crystal & case & functional & remark & isotropic HFCC (29Si) of the atom with the largest spin population, charge state +1 [MHz] \\
\hline
O vacancy with added 2 H near the interface of SiO2 on Si(001) (model 2) & distance from interface 1 into the amorphous SiO$_2$: 1.4 Å & HSE06 hybrid DFT & one site in one model; the passivant doesn't stay bonded at the defect; this method missed its lab check & -103.2 \\
C vacancy near the SiO$_2$/4H-SiC(1$\bar{1}$00) interface & 4H-SiC region, 5.6 Å from interface no. 2, 4 Si in the site's first coordination shell & HSE06 hybrid DFT & one site in one model; this method missed its lab check & -175.4 \\